Computed values

compound	system	functional	remark	Hirshfeld-partitioned spin magnetization on Ga [μ_B]	total spin magnetic moment [μ_B]
one gallium atom on free-standing monolayer 1H-MoSe₂ with oxygen in place of one selenium of the upper face	where it lands from above	r2SCAN+rVV10	the spin state depends on the k-mesh	0.00	1